## Cs2NiBr5 (P4/mmm)
r2SCAN results
G_VRH: 7.42 GPa
Hill Young's modulus EH: 18.40 GPa
largest local spin magnetic moment μ_spin: 0.818 μB
Poisson's ratio (Voigt–Reuss–Hill average): 0.240
longitudinal wave velocity of the polycrystalline aggregate: 2.321 km s⁻¹
aggregate shear-wave velocity VS: 1.358 km s⁻¹

## Ru3Ge (Fm-3m)
r2SCAN results
remark: doubtful
formation enthalpy: 0.15 eV atom⁻¹

## TiRu2Ni (P4/mmm)
MACE-MPA-0 (machine-learned potential) results
atomic volume: 13.4 A^3/atom

## Ga2AlB2N5 (Imm2), +5.4% shear strain between [010] and [001]
mBJ results
optical transition energy (median): 10.53 eV

## RbPbCl3 (I4/mcm)
r2SCAN+SOC results
theoretical bandgap: 1.75 eV

## SnZn4Se2Te3 (R3m)
PET-MAD-S 1.6 (machine-learned potential) results
remark: doubtful: it relaxed to a cell whose proportions differ from the given one's by over 8%
atomic volume: 29.3 A^3/atom

## FeCo2Pb (Fm-3m)
r2SCAN results
total magnetic moment per atom: 1.50 μB per atom

## Ca2GeS4 (P21/m)
r2SCAN results
atomic volume: 23.0 A^3/atom

## NiTa2O6 (Cmmm)
MACE-MPA-0 (machine-learned potential) results
remark: not the ground state
G_VRH: 86.34 GPa
Hill Young's modulus EH: 224.4 GPa
ΔE relative to the P42/mnm configuration: 45.45 meV/atom
Poisson's ratio (Voigt–Reuss–Hill average): 0.299
longitudinal wave velocity of the polycrystalline aggregate: 6.098 km s⁻¹
aggregate shear-wave velocity VS: 3.263 km s⁻¹

## TiNbNiSi3 (Amm2)
MACE-MPA-0 (machine-learned potential) results
bulk modulus B: 161 GPa

## ZnTlN3O6 (R3)
r2SCAN results
theoretical direct band gap: 2.432 eV

## TiCo6Al6 (Immm), -1% biaxial strain in the (001) plane
PBEsol results
d_max from Ti to its first coordination shell: 3.127 Å
ε⊥ (normal to the (001) plane): 0.826 %

## V2MoTiN4 (P-6m2), on the lattice of V2MoCrN4
HSE06 results
C33: 960.5 GPa
C44: 295.9 GPa
Poisson's ratio (Voigt–Reuss–Hill average): 0.259
longitudinal wave velocity of the polycrystalline aggregate: 10.28 km s⁻¹
aggregate shear-wave velocity VS: 5.862 km s⁻¹
elastic Debye temperature θD: 947.1 K

## Hf4ZnGaN2 (P-6m2), +2% uniaxial strain along [11-20]
BEEF-vdW results
density of states within about 0.2 eV of the Fermi energy: 0.309 states/eV per atom

## LaAu4Ge3 (P4/mmm)
PBEsol results
atomic volume: 19.9 A^3/atom

## ScAgGe2 (P4/nmm)
PET-MAD-S 1.6 (machine-learned potential) results
atomic volume: 18.1 A^3/atom